Computed values

methylated amorphous SiO2 as a model for SiOCH, with 2.8 Si–CH3 nm⁻² and 1.4 OH nm⁻², reaction OH* + BuCCH → C6H9* + H2O (BuCCH = 1-hexyne), 1.45 nm² cell, gas at 10 Pa; transition-state theory on rev-vdW-DF2//r2SCAN+rVV10 (remark: this method missed its lab check on sticking probabilities; one patch of a glass that a learned potential made; the slab may have a lower form; with estimated vibrations); common logarithm of the forward reaction rate coefficient (per second, from the adsorbed state) at 250 °C: -8.5